{"formula": "polar o-HfO2 with 12.5% of the cations replaced by Ti", "case": "ε = -2% (biaxial), (001) film, Hf28Ti4O64 SQS supercell, uniform P reversal along the tetragonal-mediated path", "xc": "DFT-PBEsol", "remark": "the same calculation in r2SCAN+rVV10 missed its lab check; the tetragonal structure is distorted; real films switch at far lower fields", "intrinsic coercive field for forward switching, from the steepest slope of the energy path [MV/cm]": 16.1, "intrinsic E_c from the steepest slope of the path (backward) [MV/cm]": 26.9}
{"formula": "h-BN", "sg": "P63/mmc", "case": "Mg on B's site next to N on B's site, at the measured lattice, charge 0, spin 1/2, about C1 symmetry, nucleus: N with 1 N at 1.39 Å and 2 B at 1.45 to 1.47 Å, 1.39 Å from the atom with the most spin", "xc": "PBEsol on HSE06 geometries", "isotropic hyperfine parameter A_iso of ¹⁴N [MHz]": 1.97, "axial part b of the ¹⁴N hyperfine interaction (A∥ = a_iso + 2b) [MHz]": 3.73, "e²Qq/h (¹⁴N) [MHz]": 4.68, "Voronoi atomic spin population ρ [electrons]": 0.068}
{"formula": "otherwise clean Si(111)-2×2 with adatoms", "case": "reaction Br* + H* → HBr(g) (recombinative desorption) at an adatom and the nearest rest atom (Ge-Br and Ge-H), 1.54 nm² surface cell", "xc": "HSE06-D3(BJ)//r²SCAN+rVV10", "remark": "not checked against measurements", "reaction energy to the separated products [eV]": 1.94}
{"formula": "Si2H6* → SiH3SiH2* + H* on Co/Si-terminated CoSi(100) with 3.4 preadsorbed CH2CHCH2 per nm²", "case": "1.17 nm² surface supercell", "xc": "rev-vdW-DF2", "remark": "the layer rearranges into a higher form than its reference, and a lower one may exist", "length of the breaking Si-H bond in the transition state [Å]": 2.27, "ν‡ (magnitude of the imaginary frequency, fixed slab) [cm-1]": 469, "transition-state net Bader charge of the adsorbate [e]": -0.13, "change in forward activation energy on including zero-point energy [eV]": -0.06}